DFT results

According to PBEsol on r2SCAN geometries, vacancy-mediated Pt diffusion in WC (P-6m2, No. 187) (substituting for W, as a complex with a vacant W site) (remark: the same calculation in r2SCAN missed its lab check) has an activation energy of diffusion at a fixed vacancy concentration of 3.27 eV.
According to PBEsol on r2SCAN geometries, Rh migration by the vacancy mechanism in PtAl2 (Fm-3m) (on Al's site, paired with a vacancy of Al) (remark: the same calculation in r2SCAN missed its lab check) has an activation energy of diffusion at a fixed vacancy concentration of 1.13 eV.